First-principles data

According to PBEsol+D3, a (001)-oriented surface of tetragonal gamma-LiAlO2 (9.4 Å film) (remark: doubtful: it includes the strain energy of another functional's geometry) has a surface formation energy of 1.89 J/m2.
At the PBE level, a neutral C vacancy in Hf2TiCN2 [I4/mmm] (30-atom cell, from the pure elements) shows a formation enthalpy of 1.39 eV.
According to r²SCAN, the neutral oxygen vacancy (site 2 of 4) in Ge2 Hf1 O8 Sn1 [Cmm2] (24-atom cell) has a computed largest spacing between adjacent energy levels near the Fermi level of 1.545 eV and a computed energy separation between the highest filled and lowest empty states of 1.545 eV.
At the r²SCAN level, Cl substituting for P (site 7 of 8) in YTh3P8 [Pm] (1 in 16) shows a substitutional energy of -2.61 eV.
At the rev-vdW-DF2 level, hP12-WB2 [P6_3/mmc] shows a DOS near E_F (about ±0.4 eV) of 0.285 states/eV per atom.
According to LDA, GaAl3O6 [R-3] (remark: doubtful: it includes the strain energy of another functional's geometry) has an E_f of -3.08 eV/atom.
According to SCAN, substitutional silver in Pd (12.5% Ag) (remark: doubtful) has a DOS near E_F (about ±0.4 eV) of 1.240 states/eV per atom.
At the SevenNet-0 (machine-learned potential) level, As1 P1 Ru2 [Pmn2_1] shows a frequency of the lowest Γ-point optical mode (negative values denote imaginary frequencies) of 60.50 cm-1.